DFT results

a Si dangling bond (backed by three C) near the interface of SiO2 on 4H-SiC(1-100), 0.3 Å into the 4H-SiC from interface 1 by r2SCAN (remark: one site in one model; the same calculation in HSE06 failed its lab check) → transition level above valence band of 4H-SiC (+1/0) 1.09 eV, transition level above valence band of 4H-SiC (0/-1) 2.54 eV